First-principles data

RPBE//rev-vdW-DF2 run on the reaction ScCp2Cl* → ScCpCl* + (Cp)* on Al/Sc-terminated Al3Sc(111) precovered with 10.3 H per nm², 2.03 nm² cell (remark: DFT didn't follow the whole path; the reactant is unbound in this method, so this means little) finished: activation barrier relative to the adsorbed reactant = 1.41 eV
rev-vdW-DF2 run on RhCl(PF3)2* → RhCl(PF3)* + PF3* on Rh(111) precovered with 12.7 H atoms/nm², A = 1.57 nm² (remark: this method missed its lab check on clean surfaces' barriers; the barrier may be too high, as the path starts above the reactants' lowest state) finished: activation barrier relative to the adsorbed reactant = 0.63 eV, transition-state energy referenced to the vapour-phase reactant = -2.31 eV, transition-state destabilisation relative to the clean surface, both energies referenced to the gas (positive = less stable) = 0.89 eV
r2SCAN+rVV10//rev-vdW-DF2 run on MoO2Cl2* → MoOCl2* + O* on Mo(110) already carrying 7.1 × 10¹⁴ CO/cm², A = 1.12 nm² (remark: the same calculation in rev-vdW-DF2 missed its lab check on clean surfaces' barriers; it may split as it lands) finished: activation barrier relative to the adsorbed reactant = 0.41 eV
r2SCAN+rVV10//rev-vdW-DF2 run on the reaction SiBrI* → SiBr* + I* on Si-terminated ZrSi2(021) (axes c < a < b) (remark: the same calculation in rev-vdW-DF2 missed its lab check) finished: activation barrier relative to the adsorbed reactant = 0.19 eV
RPBE//rev-vdW-DF2 run on splitting of surface-bound SiCl2F2 into surface-bound SiClF2 and one chlorine adatom on the nickel/silicon-terminated (010) face of NiSi (b the shortest axis, c the longest) (remark: the reactant is unbound in this method, so this means little) finished: activation barrier relative to the adsorbed reactant = 0.70 eV
rev-vdW-DF2 run on *NH3 → *NH2 + *H on Ir(211) predosed with fluorine to 14.6 atoms nm⁻², A = 1.09 nm² (remark: this method missed its lab check on clean surfaces' barriers; the layer has a lower arrangement that the search missed; the barrier may be too high, as the path starts above the reactants' lowest state; the surface itself rearranges; the layer rearranges into a higher form than its reference, and a lower one may exist) finished: activation barrier relative to the adsorbed reactant = 3.23 eV, transition-state energy referenced to the vapour-phase reactant = 0.43 eV, transition-state destabilisation relative to the clean surface, both energies referenced to the gas (positive = less stable) = 0.97 eV
rev-vdW-DF2 run on dissociation of adsorbed CH3CCHC into adsorbed CH2CCHC and H on the Al/Ru-terminated RuAl(110) surface (remark: this method missed its lab check) finished: activation barrier relative to the adsorbed reactant = 0.34 eV
RPBE//rev-vdW-DF2 run on *CH3NC(CH3)O → *CH3C(O)NCH2 + *H over Co(0001) finished: activation barrier relative to the adsorbed reactant = 0.86 eV
r2SCAN+rVV10//rev-vdW-DF2 run on reaction OH* → H* + O* on Ni-terminated δ-Ni2Si(100) (axes b < a < c) precovered with 13.4 Si per nm², A = 1.05 nm² (remark: the same calculation in rev-vdW-DF2 missed its lab check on clean surfaces' barriers; the surface itself rearranges; the barrier may be too high, as the path starts above the reactants' lowest state) finished: activation barrier relative to the adsorbed reactant = 1.21 eV, reverse activation energy relative to the separately adsorbed products = 2.05 eV
optB88-vdW//rev-vdW-DF2 run on the reaction Ru(CH2CHCHCH2)(PhEt)* → Ru(CH2CHCHCH2)* + PhEt* on Ru(0001) precovered with 0.6 PhEt per nm², 1.59 nm² cell, PhEt: ethylbenzene (remark: the same calculation in rev-vdW-DF2 missed its lab check on clean surfaces' barriers; a bond is so stretched that an adsorbate may be little more than its pieces; the top lies below the separated reactants or products) finished: activation barrier relative to the adsorbed reactant = -0.10 eV
RPBE//rev-vdW-DF2 run on elementary step Si3H8* → SiH3SiH2* + SiH3* on the Si-terminated C54-TiSi2(111) slab bearing 1.7 C6H6 species per nm², A = 1.82 nm² (remark: a pose with a barely broken bond is lower; an adsorbed state may be short-lived; it may split as it lands; the reactant is unbound in this method, so this means little) finished: activation barrier relative to the adsorbed reactant = 0.85 eV
rev-vdW-DF2 run on elementary step SiH3N(CH3)2* → SiH2N(CH3)2* + H* on the Si termination of tetragonal WSi2(112) at 8.0 nm⁻² Cl precoverage, A = 1.24 nm² (remark: this method missed its lab check on clean surfaces' barriers; the surface itself rearranges; the layer has a lower arrangement that the search missed; may include a further rebuilding of the surface) finished: activation barrier relative to the adsorbed reactant = 1.51 eV
optB88-vdW//rev-vdW-DF2 run on the reaction NiCl2* → NiCl* + Cl* on Si-terminated NiSi2(111) precovered with 15.6 Ni per nm², 1.15 nm² cell (remark: the same calculation in rev-vdW-DF2 missed its lab check on clean surfaces' barriers) finished: activation barrier relative to the adsorbed reactant = 0.40 eV, reverse activation energy relative to the separately adsorbed products = 0.10 eV, transition-state energy referenced to the vapour-phase reactant = -3.11 eV
optB88-vdW//rev-vdW-DF2 run on reaction CoCp(CO)2* → Co(cyclo[CCHCHCHCH])(CO)2* + H* on Co/Si-terminated CoSi(100) precovered with 5.1 CH3 per nm², A = 1.56 nm² (remark: the same calculation in rev-vdW-DF2 missed its lab check on clean surfaces' barriers) finished: activation barrier relative to the adsorbed reactant = 0.32 eV, transition-state energy referenced to the vapour-phase reactant = -1.67 eV, transition-state destabilisation relative to the clean surface, both energies referenced to the gas (positive = less stable) = 0.35 eV
r2SCAN+rVV10//rev-vdW-DF2 run on elementary reaction AlCpCl2* → AlCl2* + (Cp)* at the Al/Rh-terminated (110) face of RhAl (remark: the same calculation in rev-vdW-DF2 missed its lab check; an adsorbate's ring lies on the surface, and has nearly left its metal) finished: activation barrier relative to the adsorbed reactant = 0.41 eV
RPBE//rev-vdW-DF2 run on the reaction CH3CH2CH* → CH3CH2C* + H* on Si/Ti-terminated Ti5Si3(0001) (remark: the program warned about an electronic state) finished: activation barrier relative to the adsorbed reactant = 0.53 eV
rev-vdW-DF2 run on reaction TiCpCl3* → TiCpCl2* + Cl* on Al-terminated Al3Ti(110) precovered with 5.0 C2H5 per nm², A = 1.4 nm² (remark: this method missed its lab check on clean surfaces' barriers; the program warned about an electronic state; the layer rearranges into a higher form than its reference, and a lower one may exist) finished: activation barrier relative to the adsorbed reactant = 0.70 eV, transition-state energy referenced to the vapour-phase reactant = 0.23 eV
r2SCAN+rVV10//rev-vdW-DF2 run on reaction H2* → 2 H* on Al-terminated γ-TiAl(110) precovered with 8.8 H per nm², A = 1.37 nm² (remark: the same calculation in rev-vdW-DF2 missed its lab check on clean surfaces' barriers; the slab's lower magnetic state isn't used) finished: activation barrier relative to the adsorbed reactant = 0.75 eV, reverse activation energy relative to the separately adsorbed products = 1.15 eV, transition-state energy referenced to the vapour-phase reactant = 0.79 eV, transition-state destabilisation relative to the clean surface, both energies referenced to the gas (positive = less stable) = -0.04 eV
optB88-vdW//rev-vdW-DF2 run on the reaction TaBr* → Ta* + Br* on Al-terminated Al3Ta(110) precovered with 17.9 Ta per nm², 1.4 nm² cell (remark: the same calculation in rev-vdW-DF2 missed its lab check on clean surfaces' barriers) finished: activation barrier relative to the adsorbed reactant = 0.04 eV, reverse activation energy relative to the separately adsorbed products = 0.34 eV, transition-state destabilisation relative to the clean surface, both energies referenced to the gas (positive = less stable) = -3.01 eV
RPBE//rev-vdW-DF2 run on elementary step Cu(hfac)(cod)* → Cu(cyclo[CCH2CH2CHCHCH2CH2CH])(hfac)* + H* on θ-CuAl2(001) (Al termination) precovered with 1.6 CH3CH(CH2)CH3/nm², 1.83 nm² cell, cod: 1,5-cyclooctadiene, hfac: hexafluoroacetylacetonate (remark: the surface itself rearranges; an adsorbed state may be short-lived; it may split as it lands; the layer has a lower arrangement that the search missed; the barrier may be too high, as the path starts above the reactants' lowest state; the barrier may be too low, as DFT didn't follow the whole path) finished: activation barrier relative to the adsorbed reactant = 0.89 eV
rev-vdW-DF2 run on cleavage of Si2H6* into SiH3SiH2* + H* on a Mo3Si(110) slab terminated by Si and pre-covered by 3.0 CO per nm², A = 1.35 nm² (remark: this method missed its lab check on clean surfaces' barriers; an adsorbate has partly split; the saddle has no imaginary mode on a rigid slab) finished: activation barrier relative to the adsorbed reactant = 0.07 eV, reverse activation energy relative to the separately adsorbed products = 0.48 eV
r2SCAN+rVV10//rev-vdW-DF2 run on dissociation of adsorbed SiF3CH3 into adsorbed SiF2CH3 and F on the Co/Si-terminated CoSi2(110) surface (remark: the same calculation in rev-vdW-DF2 missed its lab check) finished: activation barrier relative to the adsorbed reactant = 0.99 eV, transition-state energy referenced to the vapour-phase reactant = 0.61 eV
rev-vdW-DF2 run on the reaction Al(N(CH3)2)F2* → Al(N(CH3)2)F* + F* on Al-terminated D023-ZrAl3(110) (remark: this method missed its lab check) finished: activation barrier relative to the adsorbed reactant = 0.47 eV, transition-state energy referenced to the vapour-phase reactant = -2.20 eV
RPBE//rev-vdW-DF2 run on surface decomposition of PH3* to PH2* + H* on the Al termination of NiAl(100) finished: activation barrier relative to the adsorbed reactant = 0.38 eV, transition-state energy referenced to the vapour-phase reactant = -0.09 eV
rev-vdW-DF2 run on the reaction SiCl4* → SiCl3* + Cl* on Ru/Si-terminated CsCl-type RuSi(110) precovered with 12.3 F per nm², 0.97 nm² cell (remark: this method missed its lab check on clean surfaces' barriers; the surface itself rearranges; the layer rearranges into a lower form than its reference; an adsorbed state may be short-lived; the layer has a lower arrangement that the search missed; counts from the reactant's rearranged layer; the top may be too high, as its layer is in a higher form than the reactant's; may include a further rebuilding of the surface; only an estimate, as no saddle converged; DFT didn't follow the whole path) finished: activation barrier relative to the adsorbed reactant = 3.31 eV
optB88-vdW//rev-vdW-DF2 run on the reaction CH4* → CH3* + H* on Si-terminated NbSi2(10-12) precovered with 3.9 Cl per nm², 1.53 nm² cell (remark: the same calculation in rev-vdW-DF2 missed its lab check on clean surfaces' barriers) finished: activation barrier relative to the adsorbed reactant = 1.46 eV, reverse activation energy relative to the separately adsorbed products = 1.60 eV, transition-state energy referenced to the vapour-phase reactant = 1.25 eV, transition-state destabilisation relative to the clean surface, both energies referenced to the gas (positive = less stable) = 0.25 eV
RPBE//rev-vdW-DF2 run on splitting of adsorbed SiH2I2 into adsorbed SiHI2 and one hydrogen adatom on Si-terminated TaSi2(10-12) with silicon predeposited at an areal density of 11.8 atoms/nm², A = 1.53 nm² (remark: the reactant is unbound in this method, so this means little) finished: activation barrier relative to the adsorbed reactant = 0.39 eV
r2SCAN+rVV10//rev-vdW-DF2 run on reaction Si2H6* → 2 SiH3* on Si-terminated IrSi(011) (axes b < a < c) precovered with 2.5 CH2CHCH2 per nm², A = 1.57 nm² (remark: the same calculation in rev-vdW-DF2 missed its lab check on clean surfaces' barriers; it may split as it lands; the path may rise further; only an estimate, as no saddle converged) finished: activation barrier relative to the adsorbed reactant = 0.17 eV
rev-vdW-DF2 run on the reaction Al(CH3)Cl2* → Al(CH3)Cl* + Cl* on Al/Co-terminated CoAl(110) precovered with 13.2 Al per nm², 0.91 nm² cell (remark: this method missed its lab check on clean surfaces' barriers; a bond is so stretched that an adsorbate may be little more than its pieces; the saddle has no imaginary mode on a rigid slab; a reactant or product has no intact minimum; further bonds break past the saddle) finished: activation barrier relative to the adsorbed reactant = 0.30 eV
RPBE//rev-vdW-DF2 run on the reaction OH* → H* + O* on Al/Cu-terminated η2-CuAl(001) (axes b < c < a) finished: activation barrier relative to the adsorbed reactant = 1.04 eV